Computed values

Sc2Co3Cu4 (Fmmm) | DFT-LDA | net moment: 0.3 μB/atom
Co4PtNi (Pmm2), (110)-oriented surface, 6.2 Å thick | HSE06 hybrid DFT | net moment: 1.6 μB/atom
Pd3NiCu2 (P4/mmm), (110)-oriented surface, 8.3 Å thick | HISS (remark: doubtful: the cells may be in different spin or electronic states, so their differences needn't come from the stated change) | net moment: 0.2 μB/atom
MnS2O6F2 (P-3), 2D sheet, 1L nanosheet | HISS | net moment: 0.5 μB/atom
TmAu2 (I4/mmm), (001)-oriented surface, 9.0 Å thick | PBEsol+SOC | net moment: 0.4 μB/atom
Fe4Co (P-3m1), (10-10)-oriented surface, 4.2 Å thick | HSE06 hybrid DFT | net moment: 2.7 μB/atom
double perovskite La2FeCoO6 (R-3), (11-20)-oriented surface, 5.4 Å thick | AM05 | net moment: 0.6 μB/atom
Mn2GaGe (I4mm), (100) surface, 4.1 Å film | DFT (PBEsol) (remark: doubtful) | net moment: 1.3 μB/atom
Co2PdNi (P-6m2), (11-20) surface, 3.8 Å film | HSE06 hybrid DFT (remark: doubtful: the cells may be in different spin or electronic states, so their differences needn't come from the stated change) | net moment: 1.4 μB/atom
YbFe4Ge2 (P42/mnm), (100)-oriented surface, 3.5 Å thick | HSE03 | net moment: 1.5 μB/atom
SrCuCrAs2 (I-4m2) | DFT (PBEsol) | net moment: 0.6 μB/atom
Cr2AlC (R-3m), (11-20)-oriented surface, 4.2 Å thick | r2SCAN meta-GGA | net moment: 1.2 μB/atom